First-principles data

* bare Rh(111), adsorbed product of the step WF6 → WF5* + F*, coverage 1.01 per nm²: r2SCAN on r2SCAN+rVV10 geometries (remark: the product may have lower forms) Φ_(surface+adsorbate) 6.24 eV
* clean Cu(111), intact adsorbed Al(OMe)3, surface coverage 1.14 nm⁻²: r2SCAN on r2SCAN+rVV10 geometries Φ_(surface+adsorbate) 4.41 eV